formula & symmetry & method & remark & result \\
\hline
cubic beryllium sulfide (111)B/trigonal lanthanum oxide (0001) heterointerface, coincidence cell 2 & - & r2SCAN+rVV10 with HSE06 band edges & - & valence offset (film less substrate) 0.674 eV; conduction offset (film less substrate) -0.522 eV \\
silver(001) on an yttrium oxide (110) (bixbyite type) substrate & - & r2SCAN+rVV10 with HSE06 band edges & - & electron barrier 2.69 eV \\
Zr$_{6}$CoBi$_{2}$ & P$\bar{6}$2m & r2SCAN & - & energy of formation -0.40 eV/atom \\
R-3m CaCN2(01-12) on Fm-3m KCl(100) & - & r2SCAN+rVV10 & - & work of separation 0.281 J/m²; shortest distance across 2.87 Å; interface dipole 0.635 eV \\
cubic gold(110) on tetragonal zinc silicon arsenide (101) & - & r2SCAN+rVV10 & - & shortest distance across 2.33 Å; interface dipole 0.378 eV \\
orthorhombic BaPd(010)/cubic Sc$_{4}$C$_{3}$(100) & - & r2SCAN+rVV10 with HSE06 band edges & this method failed a lab check: a barrier's change between two metals on one substrate & electron barrier 0.711 eV; hole barrier 0.258 eV \\
cubic copper(111) on monoclinic tantalum ditelluride (20$\bar{1}$) & - & r2SCAN+rVV10 & - & work of separation 1.21 J/m²; shortest distance across 2.57 Å; contact potential -0.0890 eV \\
In0.25Ga0.75As/Al0.8125Ga0.1875As0.75Sb0.25 on GaAs(001) & - & HSE06 + SOC & - & electron barrier from the first layer into the second 0.374 eV; hole barrier from the first layer into the second 0.0956 eV; calculated first layer's gap 0.950 eV; calculated second layer's gap 1.42 eV \\
tetragonal TiAlN$_{2}$(001) [rock salt (100)] on cubic cuprous oxide (110) & - & r2SCAN+rVV10 & - & shortest distance across 1.76 Å; interface dipole -2.76 eV \\
film of a-Al$_{0.8}$Ga$_{0.2}$O$_{1.5}$ on 4H-SiC & - & r2SCAN & a learned potential made the glass & insulator density 3.29 g/cm³; insulator's optical permittivity 2.74 \\
HoPd5Al2 & I4/mmm & r2SCAN+rVV10 & - & work of adhesion to Cu(001) by r2SCAN+rVV10 3.05 J/m² \\
Imm2 Cu2SnTe3(010) on P4/nmm PrOBr(001) & - & r2SCAN+rVV10 with HSE06 band edges & this method failed a lab check: a barrier's change between two metals on one substrate; 4f levels left out & electron barrier 2.13 eV; hole barrier 3.25 eV \\
Nb on Ge(111) & - & r2SCAN with HSE06 band edges & - & electron barrier 0.599 eV; hole barrier 0.0538 eV \\
trigonal tantalum hemicarbide (10$\bar{1}$0) on cubic CsHgF$_{3}$(100) & - & r2SCAN+rVV10 & - & shortest distance across 1.94 Å; interface dipole -0.663 eV \\
tetragonal molybdenum disilicide (001) on cubic lanthanum oxide (110) & - & r2SCAN+rVV10 & - & shortest distance across 1.64 Å; interface dipole 2.56 eV \\
cubic barium magnesium tungstate (100) on cubic barium oxide (100) & - & r2SCAN+rVV10 & - & work of separation 2.72 J/m²; shortest distance across 1.99 Å; interface dipole 2.46 eV \\